Calculated properties

| Formula | Case | Functional | Remark | Result |
|---|---|---|---|---|
| amorphous In-Ga-Zn-O (In:Ga:Zn = 1:1:2) | Zn atom (bonded to 5 O; 2.50 Å from the defect) at interstitial H (charge -1; as a hydroxyl; nearest metals Zn at 2.4 Å, Zn at 2.5 Å, In at 2.7 Å, Zn at 2.8 Å and Zn at 3.3 Å) | HSE06 on r2SCAN geometries | such values missed their lab check; a learned potential made the glass; metals trap two of the electrons, and in HSE06 such forms are almost never as stable as charge +1; includes a lasting rearrangement of the glass | ⁶⁷Zn quadrupolar coupling constant C_Q -33.7 MHz |
| InGaZnO4 (amorphous, quench rate = 3 K/ps) | Zn atom (bonded to 5 O at 1.97 to 2.12 Å), defect-free, quenched sample 1 | DFT (r2SCAN) | such values missed their lab check; a learned potential made the glass | ⁶⁷Zn quadrupolar coupling constant C_Q 18.6 MHz; quadrupole asymmetry parameter η 0.84 |
| amorphous oxide of In and Zn in the atomic ratio 1:5 | Zn atom (bonded to 4 O; 2.69 Å from the defect) (the lower in coupling of 2 such) at interstitial H (charge -1; as H on metal; nearest metals Zn at 1.6 Å, Zn at 1.7 Å, Zn at 2.7 Å, Zn at 2.7 Å and Zn at 2.8 Å) | LAK on r2SCAN geometries | such values missed their lab check; a learned potential made the glass; usually not the lowest form at this charge | ⁶⁷Zn quadrupolar coupling constant C_Q -16.1 MHz |
| amorphous In-Ga-Zn-O (In:Ga:Zn = 5:1:6) | Zn atom (bonded to 4 O; 2.42 Å from the defect) at interstitial H (charge -1; as H on metal; nearest metals Ga at 1.6 Å, Ga at 2.4 Å, Zn at 2.4 Å, Zn at 2.9 Å and In at 3.2 Å) | LAK on r2SCAN geometries | such values missed their lab check; a learned potential made the glass; usually not the lowest form at this charge | ⁶⁷Zn quadrupolar coupling constant C_Q 10.6 MHz |